Calculated properties

1. amorphous In-Ga-Zn oxide (In:Ga:Zn = 3:1:1), O atom (of those within 4 Å) whose 1s level changes most at an O vacancy holding one H (charge -1; with two electrons trapped on metals): r²SCAN ΔSCF (remark: not checked against measurements; a learned potential made the glass; without the cell's charged background, about 0.2 eV higher per unit of positive charge; most sites may ionize in a larger cell; some sites aren't minima in HSE06; some sites include a lasting rearrangement of the glass; most sites are probably less stable than at charge +1) O 1s XPS binding-energy shift from the element's mean in the defect-free film (30-site average) -0.41 eV, shift in O 1s core-electron binding energy (ΔCEBE) from the O average of the film without defects, minimum of 30 sites -1.49 eV, shift in O 1s core-electron binding energy (ΔCEBE) from the O average of the film without defects, maximum of 30 sites 0.58 eV, average O 1s BE shift for the 3 sites with 2 In and 1 Ga nearest neighbors (vs. the O mean in the defect-free film) -0.02 eV, average O 1s BE shift for the 3 sites with 2 In and 1 Zn nearest neighbors (vs. the O mean in the defect-free film) -1.07 eV, mean shift in O 1s core-electron binding energy (ΔCEBE) across the 4 sites whose first coordination shell is 3 In, measured from the O average in the defect-free film -0.63 eV
2. HfO2 on Si(110) with an interfacial SiO2 layer, O atom (bonded to 1 Si at 1.59 Å and 1 Hf at 1.97 Å with an angle of 129°; 3.0 Å from the defect's centre; 0.3 Å into the amorphous SiO2 from the SiO2/HfO2 interface nearest the channel's upper face) at an O vacancy (charge 0; 0.9 Å into the amorphous HfO2 from the SiO2/HfO2 interface nearest the channel's upper face) in a stack: r²SCAN ΔSCF on HSE06 geometries (remark: atoms' shifts narrowly missed their lab check; one small model of the interface) O 1s core-level shift relative to the same atom in the defect-free structure -0.04 eV
3. a-SiO2 on a-InGaZnO4, O atom (bonded to 1 H at 0.96 Å, 1 Zn at 2.11 Å and 2 In at 2.16 to 2.25 Å; bonded to the added H; 2.1 Å into the amorphous InGaZnO4 from the interface) at a Ga vacancy with added 3 H (charge 0; 3.0 Å into the amorphous InGaZnO4 from the interface) in a stack: PBEsol ΔSCF on HSE06 geometries (remark: atoms' shifts narrowly missed their lab check; one small model of the interface; includes a wider rearrangement of the stack; an unsure alignment; atoms move off their sites) O 1s core-level shift relative to the same atom in the defect-free structure 1.65 eV, contribution of initial-state effects to the oxygen 1s XPS shift compared with the same atom without the defect 0.88 eV, core-hole screening contribution to the O 1s shift with respect to the same atom in the absence of the defect 0.77 eV
4. baddeleyite (zirconia), defect pair of Ta substituting for Zr and an O vacancy (Ta_Zr–V_O), charge -3, on the O site with 3 Zr at 2.05 to 2.16 Å, atom: O with 3 Zr at 2.07 to 2.29 Å and 1 Ta at 2.15 Å, 2.1 Å from the defect: HSE06 ΔSCF on r²SCAN geometries (remark: such values missed their lab check) O 1s binding energy shift with respect to the corresponding site in the pristine bulk -0.80 eV, O 1s binding energy minus its site-averaged value in the defect-free lattice -0.56 eV
5. indium gallium oxide (amorphous, 1 In per 5 Ga), O atom (neighbours Ga at 1.83 Å (which has 4 O), Ga at 1.95 Å (5 O), In at 2.07 Å (4 O); 2.74 Å from the defect) at an O vacancy (charge +2; the missing O was bonded to 1 In and 2 Ga; nearest metals Ga at 2.2 Å, Ga at 2.4 Å, Ga at 2.8 Å, Ga at 2.8 Å and In at 2.9 Å): HSE06 ΔSCF on r²SCAN geometries (remark: not checked against measurements; a learned potential made the glass; without the cell's charged background, about 0.2 eV higher per unit of positive charge) ΔBE(O 1s) relative to the O mean in the defect-free film 0.45 eV
6. nitrided SiO2 layer on (001)-oriented Si, O atom (bonded to 2 Si at 1.62 Å with an angle of 131°; 3.5 Å from the defect's centre; 2.0 Å into the amorphous SiO2 from the interface) at a Si dangling bond (backed by three Si) with added Cl (charge 0; 0.4 Å into the Si from the interface) in a stack: r²SCAN ΔSCF on HSE06 geometries (remark: atoms' shifts narrowly missed their lab check; one small model of the interface) O 1s core-level shift relative to the same atom in the defect-free structure -0.13 eV
7. Al2O3 layer on the 4H-SiC(0001) surface, O atom (bonded to 3 Al at 1.78 to 1.89 Å; 3.2 Å from the defect's centre; 2.8 Å into the amorphous Al2O3 from the interface at the Si face (0001) of 4H-SiC) at an O vacancy (charge 0; 2.9 Å into the amorphous Al2O3 from the interface at the Si face (0001) of 4H-SiC) in a stack: PBEsol ΔSCF on HSE06 geometries (remark: atoms' shifts narrowly missed their lab check; one small model of the interface) O 1s core-level shift with respect to the mean binding energy in the interior of a-Al2O3 without the defect -0.81 eV, initial-state contribution to the O 1s core-level shift relative to the mean line position inside defect-free amorphous Al2O3 -0.61 eV, ΔBE(O 1s), final-state component, w.r.t. avg. BE inside defect-free a-Al2O3 -0.20 eV
8. amorphous oxide with a metal composition of In:Ga:Zn = 1:4:1, O atom (neighbours Ga at 1.87 Å (which has 4 O), Ga at 1.94 Å (4 O), Ga at 2.07 Å (5 O), In at 2.43 Å (6 O); 3.42 Å from the defect) at an O vacancy holding one H (charge +1; as H on metal; the missing O was bonded to 1 In, 1 Ga and 2 Zn; nearest metals Zn at 1.9 Å, Zn at 1.9 Å, In at 2.2 Å, Ga at 2.5 Å and Ga at 3.6 Å): r²SCAN ΔSCF (remark: not checked against measurements; a learned potential made the glass; without the cell's charged background, about 0.2 eV higher per unit of positive charge) ΔBE(O 1s) relative to the O mean in the defect-free film 0.87 eV
9. gallium zinc oxide (amorphous, 1 Ga per 5 Zn), O atom (of a hydroxyl; neighbours Zn at 1.92 Å (which has 4 O), Zn at 1.95 Å (4 O); H at 0.991 Å; 0.99 Å from the defect) at interstitial H (charge +1; as a hydroxyl; nearest metals Zn at 2.5 Å, Zn at 2.5 Å, Zn at 2.6 Å, Zn at 2.8 Å and Zn at 2.9 Å): r²SCAN ΔSCF (remark: a learned potential made the glass; includes a lasting rearrangement of the glass; without the cell's charged background, about 0.2 eV higher per unit of positive charge) ΔBE(O 1s) relative to the O mean in the defect-free film 1.06 eV
10. pristine hexagonal La2O3(0001), O atom (in OH; bonded to H, and to 2 La of the surface; accepting an H bond from O) of reacted H2O2 (split into 2 × OH (on La)), coverage 0.83 per nm²: r²SCAN ΔSCF on r²SCAN+rVV10 geometries (remark: its lab check passed, but had no case like this; the substrate's O line converged slowly; other products may be lower; a little less sure, as it converged slowly) O 1s core-level shift with respect to the substrate line 2.01 eV, final-state contribution to the O 1s core-level shift relative to the substrate peak 1.48 eV
11. indium zinc oxide (amorphous, 1 In per 5 Zn), O atom (of a hydroxyl; neighbours Zn at 1.95 Å (which has 4 O), Zn at 2.07 Å (4 O), Zn at 2.17 Å (4 O); H at 1.011 Å; 1.01 Å from the defect) at interstitial H (charge +1; as a hydroxyl; nearest metals Zn at 2.3 Å, Zn at 2.4 Å, Zn at 2.8 Å, Zn at 2.8 Å and Zn at 2.8 Å): LAK ΔSCF on r²SCAN geometries (remark: a learned potential made the glass; without the cell's charged background, about 0.2 eV higher per unit of positive charge) ΔBE(O 1s) relative to the O mean in the defect-free film 1.50 eV
12. amorphous HfO2 on amorphous In3GaZn2O8, O atom (bonded to 3 Hf at 2.04 to 2.16 Å; 6.0 Å into the amorphous HfO2 from the interface) in a stack: HSE06 ΔSCF (remark: atoms' shifts narrowly missed their lab check; one small model of the interface) O 1s CLS vs. mean BE inside a-HfO2 -0.37 eV
13. indium zinc oxide (amorphous, 1 In per 2 Zn), O atom (of a hydroxyl; neighbours Zn at 2.07 Å (which has 4 O), Zn at 2.09 Å (4 O), Zn at 2.20 Å (4 O); H at 0.976 Å; 0.98 Å from the defect) at interstitial H (charge -1; as a hydroxyl; nearest metals Zn at 2.5 Å, Zn at 2.6 Å, Zn at 2.6 Å, In at 2.7 Å and In at 2.7 Å): r²SCAN ΔSCF (remark: a learned potential made the glass; it may ionize in a larger cell; metals trap two of the electrons, and in HSE06 such forms are almost never as stable as charge +1; includes a lasting rearrangement of the glass; without the cell's charged background, about 0.2 eV higher per unit of positive charge) ΔBE(O 1s) relative to the O mean in the defect-free film 1.46 eV
14. amorphous Ga-Zn oxide (Ga:Zn = 5:1), O atom (neighbours Ga at 1.89 Å (which has 3 O), Ga at 1.98 Å (5 O), Ga at 2.06 Å (5 O); 3.02 Å from the defect) at an O vacancy (charge 0; the missing O was bonded to 3 Ga and 1 Zn; nearest metals Ga at 1.4 Å, Ga at 1.8 Å, Zn at 2.6 Å, Ga at 2.8 Å and Ga at 3.5 Å): r²SCAN ΔSCF (remark: not checked against measurements; a learned potential made the glass; includes a lasting rearrangement of the glass) ΔBE(O 1s) relative to the O mean in the defect-free film -1.18 eV
15. bare β-Si3N4(0001), O atom (bonded to C; O-C 1.16 Å) of intact adsorbed dicobalt hexacarbonyl tert-butylacetylene, coverage 0.67 per nm²: HSE06 ΔSCF on r²SCAN+rVV10 geometries (remark: not checked against measurements; the surface is metastable, as it has a lower form; partly dissociated, with a bond stretched by over 18%; at best metastable, as a reacted form is lower; a bond of the surface opens) core-level O 1s binding-energy shift (relative to O bonded to C in gaseous CCTBA) -1.72 eV
16. orthorhombic Hf0.5Zr0.5O2(100) film on an amorphous SiO2 substrate, O atom (bonded to 1 H at 0.98 Å, 1 Si at 1.67 Å and 1 Hf at 2.35 Å; bonded to the added H; 0.5 Å into the amorphous SiO2 from the interface) at an O vacancy with added 2 H (charge +4; 0.7 Å into the amorphous SiO2 from the interface) in a stack: r²SCAN ΔSCF on HSE06 geometries (remark: atoms' shifts narrowly missed their lab check; one small model of the interface; the alloy is an ordered stand-in; the passivant doesn't stay bonded at the defect) O 1s core-level shift relative to the same atom in the defect-free structure 3.21 eV
17. bare amorphous Al2O3, O atom (bonded to H and C, and to Al of the surface) of intact adsorbed EtOH, coverage 0.90 per nm²: r²SCAN ΔSCF on r²SCAN+rVV10 geometries (remark: not checked against measurements; one small patch, and a learned potential made the glass; at best metastable, as a reacted form is lower) O 1s core-level shift relative to O bonded to H and C in gaseous EtOH 1.75 eV, initial-state part of the O 1s shift (relative to O bonded to H and C in gaseous EtOH) 2.95 eV, final-state (screening) part of the O 1s shift (relative to O bonded to H and C in gaseous EtOH) -1.20 eV
18. Si(100)-(2×1), with one NH2 and one H on each dimer, and every NH2 on the same side of the row, O atom (in CO2; bonded to C) of reacted CO2 (inserted into a surface Si-Si bond), coverage 0.85 per nm²: HSE06 ΔSCF on r²SCAN+rVV10 geometries (remark: not checked against measurements; other products may be lower; less sure, as electrons probably drifted into a level that the hole pulls down) O 1s XPS chemical shift referenced to the O atom bonded to C in the free CO2 molecule -6.14 eV
19. indium zinc oxide (amorphous, 2 In per 1 Zn), O atom (of those within 4 Å) whose 1s level changes most at an O vacancy holding one H (charge -1; with two electrons trapped on metals): HSE06 ΔSCF on r²SCAN geometries (remark: not checked against measurements; a learned potential made the glass; without the cell's charged background, about 0.2 eV higher per unit of positive charge; most sites may ionize in a larger cell; some sites aren't minima in HSE06; some sites include a lasting rearrangement of the glass; most sites are probably less stable than at charge +1) O 1s XPS binding-energy shift from the element's mean in the defect-free film (22-site average) -0.34 eV, shift in O 1s core-electron binding energy (ΔCEBE) from the O average of the film without defects, minimum of 22 sites -1.15 eV, shift in O 1s core-electron binding energy (ΔCEBE) from the O average of the film without defects, maximum of 22 sites 0.21 eV, average O 1s BE shift for the 4 sites with 2 In and 1 Zn nearest neighbors (vs. the O mean in the defect-free film) -0.85 eV, mean shift in O 1s core-electron binding energy (ΔCEBE) across the 6 sites whose first coordination shell is 3 In, measured from the O average in the defect-free film -0.57 eV, average O 1s BE shift for the 3 sites with 3 In and 1 Zn nearest neighbors (vs. the O mean in the defect-free film) 0.09 eV
20. am-In2O3, O atom (neighbours In at 2.01 Å (which has 5 O), In at 2.08 Å (5 O), In at 2.09 Å (5 O); 2.44 Å from the defect) at an O vacancy (charge +2; the missing O was bonded to 3 In; nearest metals In at 2.1 Å, In at 2.2 Å, In at 2.4 Å, In at 2.8 Å and In at 3.3 Å): LAK ΔSCF on r²SCAN geometries (remark: not checked against measurements; a learned potential made the glass; without the cell's charged background, about 0.2 eV higher per unit of positive charge) ΔBE(O 1s) relative to the O mean in the defect-free film 0.21 eV
21. a-Al2O3 on a-InGaZn4O7, O atom (bonded to 1 S at 1.59 Å and 2 Al at 1.83 to 2.13 Å; bonded to the added S; 1.7 Å into the amorphous Al2O3 from the interface) at an O vacancy with added S (charge +6; 0.9 Å into the amorphous Al2O3 from the interface) in a stack: PBEsol ΔSCF on HSE06 geometries (remark: atoms' shifts narrowly missed their lab check; one small model of the interface; includes a wider rearrangement of the stack; an unsure alignment; atoms move off their sites; the passivant doesn't stay bonded at the defect) O 1s core-level shift relative to the same atom in the defect-free structure 3.01 eV, contribution of initial-state effects to the oxygen 1s XPS shift compared with the same atom without the defect 3.02 eV, core-hole screening contribution to the O 1s shift with respect to the same atom in the absence of the defect -0.01 eV
22. amorphous oxide with a metal composition of In:Ga:Zn = 5:1:6, O atom (of a hydroxyl; neighbours Zn at 1.94 Å (which has 4 O), In at 2.14 Å (5 O); H at 0.976 Å; 0.98 Å from the defect) at interstitial H (charge -1; as a hydroxyl; nearest metals Zn at 2.3 Å, In at 2.5 Å, Ga at 2.8 Å, In at 3.0 Å and Zn at 3.2 Å): r²SCAN ΔSCF (remark: a learned potential made the glass; it may ionize in a larger cell; metals trap two of the electrons, and in HSE06 such forms are almost never as stable as charge +1; includes a lasting rearrangement of the glass; without the cell's charged background, about 0.2 eV higher per unit of positive charge) ΔBE(O 1s) relative to the O mean in the defect-free film 1.31 eV
23. clean m-HfO2(001), O atom (in CHO2; bonded to C, and to Hf of the surface; one of 2 alike) of reacted HCOOH (split into CHO2 (on Hf) and H (on O)), coverage 0.95 per nm²: r²SCAN ΔSCF on r²SCAN+rVV10 geometries (remark: not checked against measurements; the surface is metastable, as it has a lower form; other products may be lower) O 1s XPS chemical shift referenced to the O atom bonded to C in the free HCOOH molecule -0.55 eV, initial-state contribution to the O 1s core-level shift relative to O bonded to C in gas-phase HCOOH 1.55 eV, final-state component ΔE_final of the O 1s shift from O bonded to C in HCOOH gas -2.10 eV
24. amorphous HfO2 on monolayer WSe2, O atom (bonded to 2 Hf at 1.97 to 1.98 Å with an angle of 106°; 3.4 Å from the defect's centre; 1.9 Å into the amorphous HfO2 from the interface) at an O vacancy with added F (charge +1; 0.5 Å into the amorphous HfO2 from the interface) in a stack: PBEsol ΔSCF on HSE06+D3(BJ) geometries (remark: atoms' shifts narrowly missed their lab check; one small model of the interface; includes a wider rearrangement of the stack; atoms move off their sites) O 1s core-level shift with respect to the mean binding energy in the interior of a-HfO2 without the defect -0.79 eV, initial-state contribution to the O 1s core-level shift relative to the mean line position inside defect-free amorphous HfO2 -0.67 eV, ΔBE(O 1s), final-state component, w.r.t. avg. BE inside defect-free a-HfO2 -0.12 eV
25. amorphous HfO2 on amorphous SiO2, O atom (bonded to 2 Si at 1.67 to 1.68 Å and 1 Hf at 2.38 Å; 2.6 Å from the defect's centre; 1.5 Å into the amorphous SiO2 from the interface) at interstitial H (charge -1; 1.8 Å into the amorphous SiO2 from the interface) in a stack: HSE06 ΔSCF (remark: atoms' shifts narrowly missed their lab check; one small model of the interface; includes this model's interface dipole) O 1s core-level shift with respect to the mean binding energy in the interior of a-HfO2 without the defect 1.56 eV
26. monoclinic ZrO2(010) between TiN(001) electrodes with 5.5 more O per nm², O atom (bonded to 3 Zr at 2.02 to 2.12 Å; 3.5 Å from the defect's centre; 4.2 Å into the monoclinic ZrO2(010) from the electrode's outer plane) at interstitial F (2.1 Å into the monoclinic ZrO2(010) from the electrode's outer plane) in a stack: LAK ΔSCF on r²SCAN geometries (remark: atoms' shifts narrowly missed their lab check; one small model of the interface; includes a wider rearrangement of the stack; the shift's zero is unsure by a few tenths of an eV) O 1s core-level shift relative to the mean binding energy 3 to 5.5 Å from the metal in defect-free monoclinic ZrO2(010) -0.17 eV
27. a-La2O3 on a-HfO2, O atom (bonded to 3 La at 2.29 to 2.57 Å; 2.2 Å from the defect's centre; 5.2 Å into the amorphous La2O3 from the interface) at an O vacancy (charge +2; 3.5 Å into the amorphous La2O3 from the interface) in a stack: HSE06 ΔSCF (remark: atoms' shifts narrowly missed their lab check; one small model of the interface; includes a wider rearrangement of the stack) O 1s core-level shift with respect to the mean binding energy in the interior of a-La2O3 without the defect -0.10 eV
28. amorphous Ga-Zn oxide (Ga:Zn = 1:2), O atom (neighbours Zn at 1.86 Å (which has 3 O), Zn at 1.95 Å (4 O), Zn at 1.96 Å (4 O), Zn at 2.08 Å (4 O)), defect-free, quenched sample 6: r²SCAN ΔSCF (remark: not checked against measurements; a learned potential made the glass) ΔBE(O 1s) relative to the O mean in the defect-free film -0.19 eV
29. amorphous oxide with a metal composition of In:Ga:Zn = 2:3:1, O atom (of a hydroxyl; neighbours Ga at 1.89 Å (which has 4 O), Ga at 1.92 Å (5 O); H at 0.972 Å; 0.97 Å from the defect) at interstitial H (charge -1; as a hydroxyl; nearest metals Ga at 2.6 Å, Ga at 2.6 Å, Ga at 2.8 Å, Ga at 3.4 Å and Zn at 3.4 Å): r²SCAN ΔSCF (remark: a learned potential made the glass; it may ionize in a larger cell; metals trap two of the electrons, and in HSE06 such forms are almost never as stable as charge +1; without the cell's charged background, about 0.2 eV higher per unit of positive charge) ΔBE(O 1s) relative to the O mean in the defect-free film 2.27 eV
30. hydroxylated β-Ga2O3(010), with 5.8 terminal OH and 5.8 bridging OH per nm², O atom (in C2F3O2; bonded to C, and to Ga of the surface; one of 2 alike) of the adsorbed product of the step OH* + CF3COOH → O2CCF3* + H2O, coverage 0.73 per nm²: r²SCAN ΔSCF on r²SCAN+rVV10 geometries (remark: not checked against measurements; the product may have lower forms) O 1s XPS chemical shift referenced to the O atom bonded to C in the free CF3COOH molecule -1.94 eV, initial-state contribution to the O 1s core-level shift relative to O bonded to C in gas-phase CF3COOH -0.18 eV, final-state component ΔE_final of the O 1s shift from O bonded to C in CF3COOH gas -1.76 eV
31. amorphous In-Ga-Zn oxide (In:Ga:Zn = 3:1:2), O atom (of those within 4 Å) whose 1s level changes most at an O vacancy holding two H (charge 0): HSE06 ΔSCF on r²SCAN geometries (remark: not checked against measurements; a learned potential made the glass; some sites include a lasting rearrangement of the glass) O 1s XPS binding-energy shift from the element's mean in the defect-free film (8-site average) -0.11 eV, shift in O 1s core-electron binding energy (ΔCEBE) from the O average of the film without defects, minimum of 8 sites -0.66 eV, shift in O 1s core-electron binding energy (ΔCEBE) from the O average of the film without defects, maximum of 8 sites 0.48 eV, 1σ spread of the O 1s core-level binding-energy shift over 8 sites 0.41 eV
32. adsorbate-free W(110), O atom (bonded to C and Si, and to W of the surface; one of 2 alike) of intact adsorbed Si(OEt)4, coverage 0.88 per nm²: RPBE ΔSCF on r²SCAN+rVV10 geometries (remark: not checked against measurements; partly dissociated, with a bond stretched by over 18%; at best metastable, as a reacted form is lower) core-level O 1s binding-energy shift (relative to O bonded to C and Si in gaseous Si(OEt)4, after adding the adsorbate-free surface's work function) -0.60 eV